First-principles data

[PET-OMAD-S (machine-learned potential)] Y₂ScAlN₄ (112̄0) surface (R3m), film 4.9 angstroms in thickness: γ_surf = 2.45 J/m^2
[DFT-LDA] ordered Ta₀.₅Nb₀.₅P (010) surface (Imm2), film 10.0 angstroms in thickness (remark: doubtful: it includes the strain energy of another functional's geometry): γ_surf = 3.08 J/m^2
[MACE-MPA-0 (machine-learned potential)] Ti₄Al₂CN (101̄0) surface (P3̄m1), film 7.9 angstroms in thickness: γ_surf = 2.54 J/m^2
[LAK] LaAlO₃ (100) surface (I4/mcm), film 10.8 angstroms in thickness (remark: doubtful: it includes the strain energy of another functional's geometry): γ_surf = 1.47 J/m^2
[DFT (PBEsol)] IrSn₂ (110) surface (Fm3̄m), film 11.2 angstroms in thickness: γ_surf = 1.08 J/m^2
[DFT (PBEsol)] Nb₂CN (112̄0) surface (P3m1), film 9.8 angstroms in thickness: γ_surf = 1.69 J/m^2
[PBE+D3(BJ)] SnSiO4 (I41/amd), (110) surface, 7.0 Å film (remark: doubtful: it includes the strain energy of another functional's geometry): γ_surf = 1.33 J/m^2
[DFT (PBEsol)] Cu3Au-type TiPt₃ (111) surface, film 13.5 angstroms in thickness: γ_surf = 1.99 J/m^2
[PET-MAD-S 1.6 (machine-learned potential)] cotunnite (PbCl2) (Pnma), (010) surface, 4.5 Å film: γ_surf = 0.11 J/m^2
[r2SCAN meta-GGA] TaNb₂WO₈ (010) surface (Cmm2), film 7.0 angstroms in thickness (remark: doubtful: it includes the strain energy of another functional's geometry): γ_surf = 1.22 J/m^2
[DFT (PBE)] BaZrGe₂ (100) surface (Pmn2₁), film 7.8 angstroms in thickness (remark: doubtful: it includes the strain energy of another functional's geometry): γ_surf = 0.42 J/m^2
[vdW-DF-cx] ordered GaAs₀.₅Sb₀.₅ (010) surface (Pmc2₁), film 14.6 angstroms in thickness (remark: doubtful: it includes the strain energy of another functional's geometry): γ_surf = 0.57 J/m^2
[DFT (PBEsol)] NiFe (101̄0) surface (R3̄m), film 5.7 angstroms in thickness: γ_surf = 2.66 J/m^2
[DFT (PBE)] CoNi₂Al₃ (101̄0) surface (P3̄m1), film 7.0 angstroms in thickness (remark: doubtful: it includes the strain energy of another functional's geometry): γ_surf = 2.11 J/m^2
[PBEsol+D3(BJ)] Si₂CGe (112̄0) surface (P3m1), film 5.2 angstroms in thickness (remark: doubtful: it includes the strain energy of another functional's geometry): γ_surf = 1.04 J/m^2
[DFT (PBE)] cubic GaN (110) surface, film 6.4 angstroms in thickness (remark: doubtful: it includes the strain energy of another functional's geometry): γ_surf = 1.81 J/m^2
[DFT (PBEsol)] CuO (101) surface (P4₂/mmc), film 10.3 angstroms in thickness: γ_surf = 0.96 J/m^2
[PBE+D3(BJ)] alpha-CsCl (110) surface, film 17.2 angstroms in thickness (remark: doubtful: it includes the strain energy of another functional's geometry): γ_surf = 0.25 J/m^2
[PET-OMAD-S (machine-learned potential)] WGeSi (C2/m), (001) surface, 6.1 Å film: γ_surf = 1.61 J/m^2
[DFT (PBE)] ordered In₀.₅Al₀.₅N (100) surface (Pna2₁), film 14.4 angstroms in thickness: γ_surf = 1.58 J/m^2
[DFT (PBE)] CsCl-type SiCo (110) surface, film 17.7 angstroms in thickness: γ_surf = 0.86 J/m^2
[PW91] Ta₂CN (100) surface (Imm2), film 7.4 angstroms in thickness (remark: doubtful: it includes the strain energy of another functional's geometry): γ_surf = 2.99 J/m^2
[DFT (PBE)] PbSiGe₂ (112̄0) surface (R3m), film 10.6 angstroms in thickness: γ_surf = 0.57 J/m^2
[DFT (PBE)] Au3In2Sb (C2/m), (010) surface, 7.9 Å film (remark: doubtful: it includes the strain energy of another functional's geometry): γ_surf = 0.30 J/m^2